DFT results

Q: What does r²SCAN+rVV10 give for the CaF2(111)–Ir(111) interface?
A: The spacing is 2.32 Å.

Task: estimate the r²SCAN+rVV10 result for trigonal CaZn2P2(10-11) on top of tetragonal CuAlS2(101).
Answer: work of separation 0.64 J/m², shortest distance across 2.24 Å and interface dipole -0.64 eV

Task: estimate the r²SCAN+rVV10 with HSE06 band edges result for Cmcm TiSi2(010) on I4/mmm Ca4As2O(001) (remark: this method failed a lab check: a barrier's change between two metals on one substrate).
Answer: electron barrier 0.42 eV and hole barrier 1.44 eV

Task: estimate the r²SCAN+rVV10 result for Cmcm V2B3(010) on Pm-3m Ti3InN(100).
Answer: work of separation 6.56 J/m², shortest distance across 2.00 Å and contact potential 0.56 eV

Q: What does r²SCAN with HSE06 band edges give for the ZrNi2Si2/diamond(110) interface (remark: this method failed its lab check)?
A: The electron barrier is 4.29 eV and the hole barrier is 1.00 eV.

Q: What does dielectric-dependent PBE0 give for a GaN channel with an a-Mg0.8Y0.2O1.1 dielectric (remark: a learned potential made the glass)?
A: The calculated insulator gap is 5.653 eV.

Task: estimate the r²SCAN+rVV10 with HSE06 band edges result for Ibam SiS2(010) on I41/amd ScVO4(101).
Answer: valence offset (film less substrate) 0.30 eV and conduction offset (film less substrate) 0.03 eV

Task: estimate the r²SCAN+rVV10 result for I-4 ZnIn2Se4(100) on F-43m AlP(110).
Answer: work of separation 0.63 J/m², shortest distance across 2.37 Å and interface dipole 0.71 eV

Q: What does DFT-r2SCAN give for W3Al on an a-HfO2 substrate (remark: a learned potential made the glass)?
A: The work function of the parted electrode is 4.222 eV and the unrelaxed work of separation is 2.461 J/m².

Q: What does r²SCAN+rVV10 give for Nb(110) on LaAlO3(10−14) (rhombohedral perovskite structure)?
A: The spacing is 1.50 Å.

Task: estimate the r²SCAN+rVV10 result for monolayer ZrSe3/VTe2.
Answer: unrelaxed work of separation 0.286 J/m², spacing 3.628 Å, work function of the contact 4.817 eV and change of vacuum level on adding the sheet 0.110 eV

Task: estimate the r²SCAN+rVV10 with HSE06 band edges result for PdS2 on MoSTe.
Answer: electron barrier from the lower sheet into the upper -0.677 eV